RPBE//rev-vdW-DF2 predicts that the elementary step CH3CHNHCH3* + * → CH3CNHCH3* + H* on Ru(10-15) has an activation energy (Ea) relative to the adsorbed reactant state of 0.59 eV.